non-crystalline InGaZnO₄, O atom (neighbours Ga at 2.02 Å (which has 5 O), In at 2.06 Å (5 O), In at 2.12 Å (5 O), Zn at 2.40 Å (5 O); 2.55 Å from the defect) at an O vacancy holding two H (charge 0; as two H on metals; the missing O was bonded to 1 In, 1 Ga and 1 Zn; nearest metals Ga at 1.8 Å, Zn at 2.2 Å, In at 2.3 Å, Zn at 2.8 Å and Ga at 3.6 Å) | r2SCAN ΔSCF (remark: not checked against measurements; a learned potential made the glass; includes a lasting rearrangement of the glass) | O 1s chemical shift in binding energy, referenced to the average of all O sites in the defect-free film: -0.56 eV
bare Cu(111) slab, tetrakis(dimethylamido)hafnium adsorbed on a full inhibitor layer of thiophene (bound by thiophene → C4H3S* + ½ H2; 4.7 per nm²), less one molecule per cell,, supercell area 1.48 nm², p_gas = 10 Pa | transition-state theory on r2SCAN+rVV10 (remark: not checked against measurements; with estimated vibrations) | common logarithm of the fraction of sites occupied by the intact molecule at equilibrium at 250 °C, disregarding reactions: -7.8
gas-phase silylation Mo((CH3)3CN)2(N(CH3)2)2 + SiH4 → Mo((CH3)3CN)2(N(CH3)2)(SiH3) + HN(CH3)2 | PBE0-D3(BJ)//ωB97X-D3(BJ) (remark: not checked against measurements) | 298 K activation enthalpy for the singlet channel measured from the separated-reactant asymptote: 107.2 kJ mol⁻¹
surface reaction SiCl₂N(C(CH₃)(NCH₃))(CH₃)(ads) → Me-amd(ads) + SiCl₂(ads) on NiSi₂(111) (Si termination), Me-amd: N,N'-dimethylacetamidinate | r2SCAN+rVV10//rev-vdW-DF2 (remark: not checked against measurements) | ΔE_r (each adsorbed species calculated separately): 0.23 eV
amorphous InGaO_x (In/Ga = 3/1), O atom (bonded to 4 In; 2.53 Å from the defect) at interstitial H (charge -1; as H on metal; nearest metals In at 1.9 Å, In at 2.0 Å, In at 3.2 Å, In at 3.4 Å and In at 3.5 Å) | DFT-r2SCAN (remark: such values missed their lab check; a learned potential made the glass; usually not the lowest form at this charge) | ¹⁷O C_Q: -2.71 MHz | quadrupolar asymmetry parameter η_Q: 0.71
polar Pca2₁ phase of ZrO₂ with 12.5 cat.% Al and 12.5 cat.% Ta, all stresses relaxed to zero, one SQS model Zr₂₄Al₄Ta₄O₆₄, homogeneous (not domain-wall) switching with polar and spacer layers swapped | DFT-r2SCAN (remark: not checked against measurements) | switching barrier E_b: 9.2 meV per formula unit | ΔE(reversed − initial), same dopant site occupancy: 1.6 meV per formula unit | c-axis spontaneous polarization, half the polarization change on switching: 32.1 μC/cm2
monatomic chlorine adsorbed on the Si-terminated (112) facet of tetragonal-phase MoSi₂ after adsorption of 14.5 oxygen atoms per square nanometer, in-plane cell area 1.24 nm² | optB88-vdW//rev-vdW-DF2 (remark: the same calculation in rev-vdW-DF2 missed its lab check on clean surfaces; the surface itself rearranges; the layer rearranges into a higher form than its reference, and a lower one may exist; the layer has a lower arrangement that the search missed; may include a further rebuilding of the surface) | adsorption energy E_ads (negative = bound): -3.43 eV | adsorption energy relative to that on the clean surface (positive = destabilized): 0.34 eV
Ta in Im3̄m, P randomly substituted for Ta, N_defects/N_sites = 6.0/100, static ions, directional average | r2SCAN + Kubo-Greenwood on PBEsol geometries (remark: not checked against measurements) | ρ_res: 44.6 μΩ·cm | specific residual resistivity of the defects ρ_0/c: 7.4 μΩ cm per % of sites
reactant complex of the gas-phase ligand exchange Si(CH3)3(N(CH3)2) + AlCl3 → SiCl(CH3)3 + Al(N(CH3)2)Cl2, total electron spin 0 | ωB97X-D3(BJ) | aluminum–nitrogen distance for the bond that the reaction forms: 1.98 angstrom | Al-N MBO (bond formed on reaction): 0.63
sandwich of non-crystalline Al₂O₃ between TaN(001) slabs (oxygen content raised by 4.8 atoms per nm²), Al atom (bonded to 6 O at 1.88 to 2.05 Å; 3.9 Å into the amorphous Al2O3 from the electrode's outer plane) in a stack | PBEsol ΔSCF on r2SCAN geometries (remark: atoms' shifts narrowly missed their lab check; one small model of the interface; the stack has a lower, rebuilt form; the shift's zero is unsure by a few tenths of an eV; the frozen core made Al's shifts 12% off in test molecules) | E_B − ⟨E_B⟩ for Al 2p (average taken in amorphous Al₂O₃, 3–5.5 Å from the metal): 0.17 eV | Al 2p ΔBE (initial state only, vs. the a-Al₂O₃ average taken 3–5.5 Å from the metal): 0.27 eV | core-hole screening contribution to the Al 2p shift with respect to the average line in the amorphous Al₂O₃ between 3 and 5.5 Å from the metal: -0.10 eV
an O vacancy near the interface of amorphous HfO2 on amorphous In3GaZn2O8, 6.3 Å into the amorphous In3GaZn2O8 from interface 2, total charge +2, reaction: H in the O vacancy + H on a nearby anion → the vacancy + H2 | HISS + transition-state theory with a kT/h prefactor (remark: one path at one site in one model; an end point may not be fully relaxed; not checked against measurements) | log10 of the ZPE-corrected forward rate constant in s⁻¹ at 125 °C: -4.2 | log10 of the ZPE-corrected forward rate constant in s⁻¹ at 400 °C: 3.0
4H-SiC in P6₃mc, C-site O neighboring C-site O, 4H polytype, charge 0, C1 symmetry, atom: the defect's O with the shorter distance to its nearest Si, with 2 Si as neighbours | DFT-r2SCAN | Einstein frequency along the stiffest axis (all other atoms fixed): 815 cm-1 | Einstein-oscillator wavenumber ν̃_E for one atom vibrating along its second-stiffest axis in an otherwise rigid lattice: 478 cm-1 | lowest principal Einstein frequency of the atom with the rest of the lattice held fixed: 303 cm-1